Computed values

We ran evGW0@r2SCAN on AlGaBeTe$_{4}$ [I-4] (+0.8% biaxial strain in the (001) plane) and found that its calculated energy gap is 2.15 eV.

As measured, BAs (F-43m) has a smallest direct gap of 4.12 eV (298 K, ellipsometry). When cubic boron arsenide [F-43m] is calculated with GW (G0W0@PBEsol), the calculated lowest direct band-gap energy E$_{dir}$ is 4.108 eV.

We ran LDA on Ga$_{5}$In$_{3}$Sb$_{8}$ [I-4m2] and found that its volume per atom is 30.0 Å³ per atom.

We ran r2SCAN+SOC on MoW$_{2}$Ti$_{2}$Ta [Amm2] and found that its formation enthalpy is -0.04 eV atom⁻¹.

When In$_{4}$Ag$_{2}$Y [P4/mmm] is calculated with HISS, the calculated energy gap is 0.00 eV.

When B$_{2}$AsSb [R3m] (+3% uniaxial strain along [1-100], other dimensions held) is calculated with SOGGA, the E(ε) − E(0) is 10.95 meV/atom and the uniaxial stress σ (positive in tension) is 7.332 GPa.

We ran GGA-PBEsol on CdCa$_{2}$H$_{6}$ [Fm-3m] and found that its formation enthalpy is -0.23 eV atom⁻¹.

We ran rSCAN on BiSnAg [F-43m] and found that its calculated energy gap is 0.00 eV.

When GaInSb$_{2}$ [P3m1] is calculated with PET-OMAD-S (machine-learned potential), the formation enthalpy is -0.08 eV atom⁻¹.

We ran r²SCAN on SnGe [F-43m] and found that its average lattice thermal conductivity at 300 K is 37.52 W/(m·K) and its mean κ$_{lat}$ of the monoisotopic crystal at T = 300 K is 40.92 W/(m·K).

When In$_{2}$SeCl$_{4}$ [I4/mmm] is calculated with HSE, the a is 7.311 Å, the length of lattice vector c is 8.536 Å, the density is 3.279 g/cc, the ⟨d$_{NN}$⟩ is 2.705 Å and the average nearest-neighbor distance for chlorine atoms is 2.445 Å.

When W$_{2}$P$_{3}$ [P6$_{3}$/mmc] is calculated with optPBE-vdW, the calculated energy gap is 0.00 eV.

When GaCoF$_{6}$ [R-3] is calculated with WC (remark: doubtful: it includes the strain energy of another functional's geometry), the formation enthalpy is -2.17 eV atom⁻¹.

We ran r2SCAN+SOC on InAg$_{2}$Ca [Fm-3m] (on the lattice of YAg2In) and found that its calculated energy gap is 0.00 eV.

When Zn$_{2}$IrSr [R3m] (-4.5% biaxial strain in the (0001) plane, other dimensions held) is calculated with SevenNet-l3i5 (machine-learned potential) (remark: without LO-TO splitting), the maximum zone-center phonon frequency (no LO-TO splitting) is 252 1/cm.

When Sb4O7 [P-1] is calculated with r²SCAN (remark: doubtful), the harmonic mean of the directional hole effective masses is 1.782 m_e.

We ran OFR2 on VRuAgAu [Pmmm] (remark: doubtful) and found that its volume per atom is 15.0 Å³ per atom.

When CaPt3Ga4 [P4/mmm] is calculated with HSE, the bulk elastic modulus is 105 GPa.

When Mo$_{5}$Sc [C2/m] (at 3 GPa) is calculated with HSE, the volume per atom is 15.8 Å³ per atom.

We ran MN12-SX on silicon monotelluride [Cmc2$_{1}$] and found that its calculated lowest direct band-gap energy E$_{dir}$ is 1.258 eV.

When Al$_{2}$AgBa [R-3m] is calculated with AM05, the formation enthalpy is -0.18 eV atom⁻¹.

When GaCuMg$_{2}$Se$_{4}$ [I-42m] (+0.8% uniaxial strain along [110]) is calculated with r²SCAN, the E(ε) − E(0) is 0.316 meV/atom and the uniaxial stress σ (positive in tension) is 0.520 GPa.

We ran GGA-PBEsol on VCu$_{2}$LiS$_{4}$ [P-42m] and found that its volume per atom is 20.8 Å³ per atom.

When Nb$_{4}$B$_{2}$SnAs [P-6m2] is calculated with GGA-PBEsol (remark: without LO-TO splitting), the maximum zone-center phonon frequency (no LO-TO splitting) is 631 1/cm.